First-principles data

intermetallic TiRh7 (Fm-3m, No. 225) by DFT (r2SCAN) => resistivity at 300 K 8.3 μΩ cm
intermetallic CuPdIn (C2/m, No. 12), using the PtPdIn cell parameters by DFT (r2SCAN) => resistivity at 300 K 12.3 μΩ cm
HfTiSi (P4/nmm) by DFT (r2SCAN) => resistivity at 300 K 34.0 μΩ cm
ZrTi3Si2Ge2 (Pm) by DFT (r2SCAN) => resistivity at 300 K 23.6 μΩ cm
tantalum hafnium molybdenum phosphide (Ta2Hf2MoP5) (P-6m2, No. 187) by DFT (PBEsol) => resistivity at 300 K 82.2 μΩ cm
palladium gallium silicide (Pd2GaSi) (P4/mmm, No. 123) by DFT (PBEsol) => resistivity at 300 K 18.2 μΩ cm
platinum nickel boride (PtNiB2) (Pmn21, No. 31) by DFT (PBEsol) => resistivity at 300 K 35.1 μΩ cm
As1 La2 Te1 (P4/mmm, No. 123) by DFT (PBEsol) => resistivity at 300 K 21.3 μΩ cm
SrAgAl6 (P4/mmm) by DFT (r2SCAN) => resistivity at 300 K 17.9 μΩ cm
C2 P1 Si1 Zr4 (P-6m2, No. 187) by DFT (PBEsol) => resistivity at 300 K 39.2 μΩ cm
nickel silicide (Ni2Si3) (P63/mmc, No. 194) by DFT (r2SCAN) => resistivity at 300 K 9.9 μΩ cm
magnesium platinum phosphide (MgPt5P) (P4/mmm, No. 123) by DFT (r2SCAN) => resistivity at 300 K 14.9 μΩ cm